DFT results

| Formula | Space group | Case | experimental value | Method | Remark | Result |
|---|---|---|---|---|---|---|
| Mn-Fe-Pt-Ni compound Mn2FePtNi2 | P4mm | - | - | EV93 | - | electronic density of states near the Fermi level (within about 0.2 eV) 0.661 states/eV per atom; spin polarisation in the vicinity of the Fermi level -54.12 %; largest local spin magnetic moment μ_spin 3.697 μB |
| ordered Sc0.5In0.5N | P-4m2 | V_Sc^×, 32-atom simulation cell, with respect to the elemental phases | - | OFR2 | doubtful: it includes the strain energy of another functional's geometry | E_f 9.76 eV |
| U-Pt-In compound U2Pt2In | P42/mnm | (100) surface plane, d_slab = 14.8 Å | - | DFT-LDA | - | electron work function 3.64 eV |
| HfZrAg | P4/nmm | (100) surface, 7.7 Å film | - | HSE12 | doubtful: it includes the strain energy of another functional's geometry | surface energy γ 1.71 J/m^2 |
| sodium gallium iodide Na3GaI4 | I4/mmm | - | - | LAK | - | calculated largest gap near EF 2.483 eV; calculated energy separation between the highest filled and lowest empty states 2.483 eV |
| CaMnSb2 | P4/nmm | (101) surface, 4.0 Å film | - | TM | not the ground state | electronic density of states near the Fermi level (within about 0.2 eV) 0.382 states/eV per atom; largest local spin magnetic moment μ_spin 3.417 μB |
| scandium bismuth nitride Sc3BiN | R-3m | - | - | HSEsol | - | calculated band-gap energy 0.00 eV |
| Fe-Co compound FeCo2 | C2/m | (001) surface plane, d_slab = 4.0 Å | - | PET-OMat-S (machine-learned potential) | - | surface energy γ 2.24 J/m^2 |
| Rh-Ni compound Rh4Ni | I4/mmm | C_i^×, supercell size: 25 atoms | - | r2SCAN meta-GGA | - | electronic density of states near the Fermi level (within about 0.4 eV) 1.315 states/eV per atom |
| ordered SrGaTa0.5Nb0.5O5 | P-1 | - | - | HSE06 hybrid DFT | - | avg. distance from Nb to its 6 NNs 1.974 Å |
| (010)-oriented Ba4TeI4 surface | C2/m | d_slab = 7.3 Å | - | HSEsol | - | electronic density of states near the Fermi level (within about 0.2 eV) 0.589 states/eV per atom |
| wurtzite BP | P63mc | Au substituting for B, 1 in 36 | undoped BP (F-43m): band gap 2.0 eV (298 K) | r2SCAN meta-GGA | - | calculated largest gap near EF 0.462 eV; calculated energy separation between the highest filled and lowest empty states 0.000 eV |